Simulation summary

PET-MAD-S 1.6 (machine-learned potential) predicts that SrMg2SnSi in No. 107 (remark: without LO-TO splitting) has a highest phonon wavenumber at q = 0 (without LO–TO splitting) of 307 cm^-1. PET-MAD-S 1.6 (machine-learned potential) gives ScTi2Zn6 in No. 191 (remark: without LO-TO splitting) a highest phonon wavenumber at q = 0 (without LO–TO splitting) of 254 cm^-1.